| Formula | Space group | Theory | Theoretical bandgap energy [eV] |
|---|---|---|---|
| monoclinic Ta4RuCo7 | P2/m | PBEsol+DMFT | 0.00 |